With transition-state theory with Eckart tunneling on ωB97M-V//ωB97X-D3(BJ), we obtain for the gas-phase reaction Ru(dmbd)(CO)2 + Si(OH)(NH2)3 → RuH(OSi(NH2)3)(dmbd)(CO)2 (second reactant: a molecular model of a silanol on nitride; surface modeled: silicon nitride; dmbd: 2,3-dimethylbutadiene) (remark: not checked against measurements; part of the path wasn't followed, so the barrier may be higher) a log10 of the reaction probability per collision (100 °C, high-pressure limit) of -17.4, a log10 of the reaction probability per collision (200 °C, high-pressure limit) of -15.3, a log10 of the reaction probability per collision (300 °C, high-pressure limit) of -14.0 and a log10 of the reaction probability per collision (400 °C, high-pressure limit) of -13.0.